crystal; system; method; remark; ZPE [eV]
gaseous Zr(iPr)(OMe)3⁻; doublet, anion of: isopropyltrimethoxozirconium; ωB97X-D3(BJ); the ion is at best metastable; 5.816
gaseous Si(nPr)Cl2⁻; singlet, anion of: dichloro(propyl)silicon; ωB97X-D3(BJ); -; 2.633